[DFT (r2SCAN)] WMnNiAl (F-43m), +1.5% shear strain between [001] and [110]: average distance from each atom to its closest neighbor = 2.514 Å, d_min(Ni–first shell) = 2.513 Å, d_max from Ni to its first coordination shell = 2.564 Å
[DFT (r2SCAN)] monoclinic sodium nickel oxide (NaNiO2) (#14), applied [100]–[010] shear of +3%: average distance from each atom to its closest neighbor = 1.992 Å, d_min(Ni–first shell) = 1.898 Å, d_max from Ni to its first coordination shell = 2.125 Å
[DFT (r2SCAN)] Sc2Co (I4/mcm), on the lattice of Nb2Co: average distance from each atom to its closest neighbor = 2.553 Å, ⟨dNN⟩ (Sc site, 15-fold coordination) = 2.979 Å
[r²SCAN+D3(BJ)] monoclinic Pt2S2SeTe (#6), applied [010]–[100] shear of +1.5%: average distance from each atom to its closest neighbor = 2.479 Å, d_min(S–first shell) = 2.436 Å, d_max from S to its first coordination shell = 2.480 Å
[DFT (r2SCAN)] tetragonal In2AlGaS4 (#121), same cell size and shape as In2AlGaSe4: average distance from each atom to its closest neighbor = 2.473 Å, ⟨dNN⟩ (S site, 2-fold coordination) = 2.295 Å
[DFT (r2SCAN)] monoclinic Ta2W2Cu (#12), same cell size and shape as Ta2W2Mo: average distance from each atom to its closest neighbor = 2.733 Å, ⟨dNN⟩ (Cu site, 8-fold coordination) = 2.784 Å
[r²SCAN+D3(BJ)] InGaS2 (R3m), +1% uniaxial strain along [0001], other dimensions held: average distance from each atom to its closest neighbor = 2.429 Å, d_min(Ga–first shell) = 2.370 Å, d_max from Ga to its first coordination shell = 2.442 Å
[DFT (r2SCAN)] monoclinic hafnium oxide, applied [001]–[010] shear of +1.12%: average distance from each atom to its closest neighbor = 2.073 Å, d_min(O–first shell) = 2.039 Å, d_max from O to its first coordination shell = 2.254 Å